Calculated properties

- orthorhombic Gd2SiO4Te (Pbcm, orthorhombic): r2SCAN meta-GGA (remark: without LO-TO splitting) highest optical phonon frequency at Γ 943 cm-1
- Th2O(PO4)2 (Cmce): r2SCAN meta-GGA (remark: without LO-TO splitting) highest optical phonon frequency at Γ 1223 cm-1
- tetragonal LaPd2F11 (I4/mcm, tetragonal): r2SCAN meta-GGA (remark: has imaginary modes; without LO-TO splitting) highest optical phonon frequency at Γ 688 cm-1
- tetragonal Mg2VO4 (I4_1/amd, tetragonal): r²SCAN+U (remark: without LO-TO splitting) highest optical phonon frequency at Γ 778 cm-1
- trigonal Sr3Mn2TiO9 (P-3m1, trigonal): r²SCAN+U (remark: without LO-TO splitting) highest optical phonon frequency at Γ 815 cm-1
- monoclinic YCrO3 (yttrium orthochromite) (C2/c, monoclinic): r²SCAN+U (remark: has imaginary modes; without LO-TO splitting) highest optical phonon frequency at Γ 746 cm-1
- rhombohedral MnCr3Se8 (R-3m, rhombohedral): r²SCAN+rVV10 (remark: has imaginary modes; without LO-TO splitting) highest optical phonon frequency at Γ 265 cm-1
- triclinic RhPS4 (P-1, triclinic): r²SCAN+rVV10 (remark: without LO-TO splitting) highest optical phonon frequency at Γ 636 cm-1
- Rb4MnBr6 (R-3c): r²SCAN+U+rVV10 (remark: without LO-TO splitting) highest optical phonon frequency at Γ 155 cm-1
- Ca2AgZnF8 (P-1): r2SCAN meta-GGA (remark: has imaginary modes; without LO-TO splitting) highest optical phonon frequency at Γ 447 cm-1
- monoclinic Cd(H2PO2)2 (cadmium phosphinate) (C2/c, monoclinic): r²SCAN+rVV10 (remark: without LO-TO splitting) highest optical phonon frequency at Γ 2442 cm-1
- tetragonal SRO327: r2SCAN meta-GGA (remark: has imaginary modes; without LO-TO splitting) highest optical phonon frequency at Γ 616 cm-1
- La3InC (Pm-3m): r2SCAN meta-GGA (remark: has imaginary modes; without LO-TO splitting) highest optical phonon frequency at Γ 133 cm-1
- monoclinic Ag2P2O7 (C2/m, monoclinic): r2SCAN meta-GGA (remark: without LO-TO splitting) highest optical phonon frequency at Γ 1096 cm-1
- monoclinic Ba2GeP2 (P2_1/c, monoclinic): r²SCAN+rVV10 (remark: without LO-TO splitting) highest optical phonon frequency at Γ 368 cm-1
- monoclinic LaCO (C2/m, monoclinic): r2SCAN meta-GGA (remark: without LO-TO splitting) highest optical phonon frequency at Γ 1921 cm-1